Simulation summary

r2SCAN+rVV10 predicts that scandium iodide (ScI₃) (R-3) (T = 600 K) has a third- to second-order force ratio F_3/F_2 in percent at classical thermal displacements of 28, a four-phonon share of heat-carrying phonon scattering in per cent of 21 and a percentage of lattice thermal conductivity from wave-like tunnelling of 18.
r2SCAN meta-GGA predicts that CsGa3 (I-4m2) (at 300 K) has a third- to second-order force ratio F_3/F_2 in percent at classical thermal displacements of 21, a four-phonon share of heat-carrying phonon scattering in per cent of 7 and a percentage of lattice thermal conductivity from wave-like tunnelling of 8.
r2SCAN+rVV10 predicts that Mg₂GeSe₄ (I-42m) (T = 300 K) has a third- to second-order force ratio F_3/F_2 in percent at classical thermal displacements of 19, a four-phonon share of heat-carrying phonon scattering in per cent of 10 and a percentage of lattice thermal conductivity from wave-like tunnelling of 2.
r2SCAN+rVV10 predicts that indium monosulfide (InS) (P6₃/mmc) (T = 300 K) has a third- to second-order force ratio F_3/F_2 in percent at classical thermal displacements of 19, a four-phonon share of heat-carrying phonon scattering in per cent of 16 and a percentage of lattice thermal conductivity from wave-like tunnelling of 0.00.
r2SCAN+U gives sarcopside-type cobalt(II) phosphate (T = 600 K) a third- to second-order force ratio F_3/F_2 in percent at classical thermal displacements of 19, a four-phonon share of heat-carrying phonon scattering in per cent of 14 and a percentage of lattice thermal conductivity from wave-like tunnelling of 25.
r2SCAN+U predicts that CoSn₂O₅ (Cmcm) (T = 600 K) has a third- to second-order force ratio F_3/F_2 in percent at classical thermal displacements of 20, a four-phonon share of heat-carrying phonon scattering in per cent of 18 and a percentage of lattice thermal conductivity from wave-like tunnelling of 16.
r2SCAN+U predicts that manganese metasilicate clinopyroxene (T = 300 K) has a third- to second-order force ratio F_3/F_2 in percent at classical thermal displacements of 14, a four-phonon share of heat-carrying phonon scattering in per cent of 10 and a percentage of lattice thermal conductivity from wave-like tunnelling of 18.
r2SCAN meta-GGA predicts that Ag₂MgGeS₄ (I-4) (T = 300 K) has a third- to second-order force ratio F_3/F_2 in percent at classical thermal displacements of 22, a four-phonon share of heat-carrying phonon scattering in per cent of 31 and a percentage of lattice thermal conductivity from wave-like tunnelling of 22.
r2SCAN meta-GGA predicts that Ca₃Ta₂O₈ (Cmce) (T = 600 K) has a third- to second-order force ratio F_3/F_2 in percent at classical thermal displacements of 22, a four-phonon share of heat-carrying phonon scattering in per cent of 9 and a percentage of lattice thermal conductivity from wave-like tunnelling of 23.
r2SCAN meta-GGA gives Nd4O4Se3 (Amm2) (at 600 K) a third- to second-order force ratio F_3/F_2 in percent at classical thermal displacements of 24, a four-phonon share of heat-carrying phonon scattering in per cent of 10 and a percentage of lattice thermal conductivity from wave-like tunnelling of 11.
r2SCAN+rVV10 predicts that CaCuMnTe₃ (P2₁/m) (T = 300 K) has a third- to second-order force ratio F_3/F_2 in percent at classical thermal displacements of 26, a four-phonon share of heat-carrying phonon scattering in per cent of 13 and a percentage of lattice thermal conductivity from wave-like tunnelling of 13.
r2SCAN meta-GGA predicts that zinc silicon nitride (ZnSiN₂) (I-42d) (T = 600 K) has a third- to second-order force ratio F_3/F_2 in percent at classical thermal displacements of 18, a four-phonon share of heat-carrying phonon scattering in per cent of 8 and a percentage of lattice thermal conductivity from wave-like tunnelling of 1.
r2SCAN+rVV10 gives CuZn2GaTe4 (I-42m) (at 600 K) a third- to second-order force ratio F_3/F_2 in percent at classical thermal displacements of 29, a four-phonon share of heat-carrying phonon scattering in per cent of 27 and a percentage of lattice thermal conductivity from wave-like tunnelling of 3.
r2SCAN meta-GGA predicts that ZrGe (Pnma) (at 300 K) has a third- to second-order force ratio F_3/F_2 in percent at classical thermal displacements of 14, a four-phonon share of heat-carrying phonon scattering in per cent of 6 and a percentage of lattice thermal conductivity from wave-like tunnelling of 1.
r2SCAN meta-GGA gives Ba₂Bi₂Si₄O₁₃ (C2/c) (T = 300 K) a third- to second-order force ratio F_3/F_2 in percent at classical thermal displacements of 14, a four-phonon share of heat-carrying phonon scattering in per cent of 13 and a percentage of lattice thermal conductivity from wave-like tunnelling of 26.
r2SCAN meta-GGA predicts that Cu₄ZnFeGe₂S₈ (Amm2) (T = 300 K) has a third- to second-order force ratio F_3/F_2 in percent at classical thermal displacements of 21, a four-phonon share of heat-carrying phonon scattering in per cent of 14 and a percentage of lattice thermal conductivity from wave-like tunnelling of 2.